Simulation summary

| formula | system | method | remark | result |
|---|---|---|---|---|
| amorphous indium gallium zinc oxide with an atomic ratio of In:Ga:Zn = 1:4:1 | Ga atom (bonded to 5 O; 3.56 Å from the defect) at interstitial H (charge +1; as a hydroxyl; nearest metals Ga at 2.3 Å, Zn at 2.5 Å, Ga at 2.5 Å, Ga at 2.5 Å and Zn at 2.8 Å) | LAK on r2SCAN geometries | such values missed their lab check; a learned potential made the glass | quadrupole coupling C_Q of ⁷¹Ga -14.1 MHz |
| amorphous In-Ga oxide (In:Ga = 1:5) | Ga atom (bonded to 4 O at 1.79 to 1.91 Å), defect-free, quenched sample 1 | r2SCAN with semicore states | such values missed their lab check; a learned potential made the glass | quadrupole coupling C_Q of ⁷¹Ga 24.5 MHz |
| amorphous InGaZnO4 of low density (4.75 g/cm³) | Ga atom (bonded to 4 O; 2.83 Å from the defect) at interstitial H (charge -1; as a hydroxyl; nearest metals In at 2.7 Å, In at 2.8 Å, In at 2.8 Å, Ga at 2.8 Å and Ga at 2.9 Å) | r2SCAN meta-GGA | such values missed their lab check; a learned potential made the glass; it may ionize in a larger cell; metals trap two of the electrons, and in HSE06 such forms are almost never as stable as charge +1; includes a lasting rearrangement of the glass; the sign means little, as η is near 1 | quadrupole coupling C_Q of ⁷¹Ga 16.9 MHz; field-gradient asymmetry η 0.97 |
| amorphous indium gallium zinc oxide with an atomic ratio of In:Ga:Zn = 5:1:3 | Ga atom (bonded to 4 O; 3.04 Å from the defect) at interstitial H (charge +1; as a hydroxyl; nearest metals Zn at 2.3 Å, In at 2.6 Å, In at 2.7 Å, In at 2.7 Å and Zn at 3.0 Å) | HSE06 on r2SCAN geometries | such values missed their lab check; a learned potential made the glass | quadrupole coupling C_Q of ⁷¹Ga -19.1 MHz |
| amorphous indium gallium zinc oxide with an atomic ratio of In:Ga:Zn = 2:2:1 | Ga atom (bonded to 4 O; 2.68 Å from the defect) at interstitial H (charge -1; as H on metal; nearest metals In at 1.8 Å, In at 1.9 Å, Ga at 2.7 Å, Ga at 3.2 Å and In at 3.4 Å) | LAK on r2SCAN geometries | such values missed their lab check; a learned potential made the glass; usually not the lowest form at this charge; the sign means little, as η is near 1 | quadrupole coupling C_Q of ⁷¹Ga 12.5 MHz |
| amorphous indium gallium zinc oxide with an atomic ratio of In:Ga:Zn = 1:2:1 | Ga atom (bonded to 5 O at 1.86 to 2.09 Å), defect-free, melt-quenched sample 1 | r2SCAN with semicore states | such values missed their lab check; a learned potential made the glass | quadrupole coupling C_Q of ⁷¹Ga 25.6 MHz |
| amorphous Ga<sub>2</sub>O<sub>3</sub> (a-Ga<sub>2</sub>O<sub>3</sub>) | Ga atom (bonded to 4 O; 3.96 Å from the defect) at an O vacancy (charge +2; the missing O was bonded to 3 Ga; nearest metals Ga at 1.9 Å, Ga at 2.0 Å, Ga at 2.1 Å, Ga at 2.7 Å and Ga at 2.9 Å) | r2SCAN meta-GGA | such values missed their lab check; a learned potential made the glass | quadrupole coupling C_Q of ⁷¹Ga -20.0 MHz; field-gradient asymmetry η 0.51 |
| amorphous indium gallium zinc oxide with an atomic ratio of In:Ga:Zn = 10:1:1 | Ga atom (bonded to 4 O; 2.85 Å from the defect) at interstitial H (charge -1; as a hydroxyl; nearest metals In at 2.5 Å, In at 2.8 Å, In at 2.8 Å, Ga at 2.8 Å and Zn at 2.9 Å) | r2SCAN meta-GGA | such values missed their lab check; a learned potential made the glass; it may ionize in a larger cell; metals trap two of the electrons, and in HSE06 such forms are almost never as stable as charge +1; includes a lasting rearrangement of the glass; the sign means little, as η is near 1 | quadrupole coupling C_Q of ⁷¹Ga -21.6 MHz; field-gradient asymmetry η 0.95 |